Calculations on CoMn3O8 (space group R-3m, no. 166) with r2SCAN+U+rVV10 yield a B/G of 1.55, a longitudinal wave velocity of 5.62 km/s, a speed of sound (transverse waves) of 3.31 km/s, a v_m of 3.67 km/s, a Debye temperature (Θ_D) of 501 K and a minimum lattice thermal conductivity of 1.4 W/m-K.